First-principles data

[r2SCAN+D3(BJ)] vulcanite CuTe: lowest ω_opt(Γ) (< 0 if imaginary) = 72.55 1/cm
[MEAM (force field)] D022 VNi₃ [No. 139], -0.8% [001] uniaxial strain: lowest ω_opt(Γ) (< 0 if imaginary) = 148.0 1/cm
[HSEsol] TiCr₅ [No. 12]: lowest ω_opt(Γ) (< 0 if imaginary) = 204.0 1/cm
[PET-OMat-S (machine-learned potential)] NiLi₃ [No. 123]: lowest ω_opt(Γ) (< 0 if imaginary) = 104.0 1/cm
[r²SCAN] Ga3AlAsP3 [Pmm2]: lowest ω_opt(Γ) (< 0 if imaginary) = 95.56 1/cm, average κL at 300 K = 44.76 W/(m K), isotropic average of the lattice thermal conductivity tensor at 300 K in the absence of isotopic disorder = 46.08 W/(m K)
[WC] Li₂InAlSe₄ [No. 82]: lowest ω_opt(Γ) (< 0 if imaginary) = 62.74 1/cm
[GGA-PBEsol] Ba₃CaMg₂ [No. 123]: lowest ω_opt(Γ) (< 0 if imaginary) = 45.60 1/cm, phonon resistivity ρph perpendicular to c at T = 300 K = 49.76 μΩ cm, c-axis electron-phonon resistivity at 300 K = 102.7 μΩ cm, EPC constant λ = 0.318, conduction-electron mean free path at 300 K = 4.660 nm
[MACE-MPA-0 (machine-learned potential)] LaAu₂Pb₂ [No. 139] (remark: doubtful: it relaxed to a cell whose proportions differ from the given one's by over 8%): lowest ω_opt(Γ) (< 0 if imaginary) = -40.87 1/cm
[WC] Ni₃Sn [No. 139], -3% biaxial strain parallel to (110): lowest ω_opt(Γ) (< 0 if imaginary) = 150.4 1/cm
[GGA-PBEsol] BaAl₂S₂Se₂ [No. 66]: lowest ω_opt(Γ) (< 0 if imaginary) = 34.65 1/cm, average high-frequency dielectric constant = 5.025, average κL at 300 K = 2.350 W/(m K), isotropic average of the lattice thermal conductivity tensor at 300 K in the absence of isotopic disorder = 2.374 W/(m K), isotropically averaged refractive index n(λ → ∞) = 2.242
[r²SCAN] Si₇C [No. 25], +1.2% [010] uniaxial strain: lowest ω_opt(Γ) (< 0 if imaginary) = 141.4 1/cm
[GGA-PBEsol] Sr₂PdPt [No. 160], lattice parameters set to Sr₂PdCu values: lowest ω_opt(Γ) (< 0 if imaginary) = 79.24 1/cm
[r²SCAN] SrIn2I4 [C2/m], at 2 GPa: lowest ω_opt(Γ) (< 0 if imaginary) = 28.95 1/cm, average high-frequency dielectric constant = 5.508, isotropically averaged refractive index n(λ → ∞) = 2.347
[GGA-PBEsol] In₂Ga₃Al₂Sb₇ [No. 160]: lowest ω_opt(Γ) (< 0 if imaginary) = 23.33 1/cm, average κL at 300 K = 8.861 W/(m K), phonon thermal conductivity perpendicular to the c-axis at 300 K = 10.08 W/(m K), κph ∥ c at 300 K = 6.427 W/(m K), isotropic average of the lattice thermal conductivity tensor at 300 K in the absence of isotopic disorder = 8.961 W/(m K)
[r²SCAN] VRu2Si [Fm-3m], at 7.5 GPa (remark: not the ground state): lowest ω_opt(Γ) (< 0 if imaginary) = 270.4 1/cm
[PET-OMat-S (machine-learned potential)] NiRh₂ [No. 139]: lowest ω_opt(Γ) (< 0 if imaginary) = 152.9 1/cm
[PBE0] BaCa₂SeO₆ [No. 148], ε_biax = +2% in the (0001) plane, all other strains zero: lowest ω_opt(Γ) (< 0 if imaginary) = 88.18 1/cm
[LDA] InAl₃PSb₃ [No. 160]: lowest ω_opt(Γ) (< 0 if imaginary) = 55.27 1/cm
[r²SCAN] LiBa₄AuC₂O₁₀ [No. 121]: lowest ω_opt(Γ) (< 0 if imaginary) = 55.43 1/cm, average high-frequency dielectric constant = 3.519, isotropically averaged refractive index n(λ → ∞) = 1.876, ne − no = -0.049
[GGA-PBEsol] AlPO₄ [No. 4], -2.4% biaxial strain parallel to (001): lowest ω_opt(Γ) (< 0 if imaginary) = 47.66 1/cm
[HSE06] PbPtO₄ [No. 109]: lowest ω_opt(Γ) (< 0 if imaginary) = 29.62 1/cm
[HSE06] V₂MoN₃ [No. 155]: lowest ω_opt(Γ) (< 0 if imaginary) = 323.2 1/cm
[GGA-PBEsol] K₃La₃S₃Te₂Se [No. 8]: lowest ω_opt(Γ) (< 0 if imaginary) = 60.61 1/cm, average high-frequency dielectric constant = 5.617, isotropically averaged refractive index n(λ → ∞) = 2.370
[PBEsol+D3(BJ)] Mg₂Sn₂P₃As [No. 5]: lowest ω_opt(Γ) (< 0 if imaginary) = 67.22 1/cm
[r²SCAN] GaAlB₂N₄ [No. 38], +1.6% biaxial strain parallel to (001): lowest ω_opt(Γ) (< 0 if imaginary) = 209.3 1/cm, average κL at 300 K = 38.90 W/(m K), isotropic average of the lattice thermal conductivity tensor at 300 K in the absence of isotopic disorder = 40.32 W/(m K)
[GGA-PBEsol] Cd3ZnTe4 [Amm2], +1.5% uniaxial strain along [100]: lowest ω_opt(Γ) (< 0 if imaginary) = 28.50 1/cm
[r²SCAN] SnPbSi [No. 164]: lowest ω_opt(Γ) (< 0 if imaginary) = 23.38 1/cm
[GGA-PBEsol] Cd3HgSTe3 [P3m1]: lowest ω_opt(Γ) (< 0 if imaginary) = 19.81 1/cm
[Stillinger-Weber (force field)] HgZnSe2 [Cm], at 2 GPa: lowest ω_opt(Γ) (< 0 if imaginary) = 50.51 1/cm
[PET-MAD-S 1.6+D3(BJ) (machine-learned potential)] In₅PAs₃Sb [No. 44]: lowest ω_opt(Γ) (< 0 if imaginary) = 38.70 1/cm, average κL at 300 K = 12.53 W/(m K), isotropic average of the lattice thermal conductivity tensor at 300 K in the absence of isotopic disorder = 12.56 W/(m K)
[r²SCAN] PbSnS₂ [No. 123]: lowest ω_opt(Γ) (< 0 if imaginary) = -130.8 1/cm
[HISS] WRhCu2 [P4/mmm] (remark: doubtful: it relaxed to a cell whose proportions differ from the given one's by over 8%): lowest ω_opt(Γ) (< 0 if imaginary) = 102.1 1/cm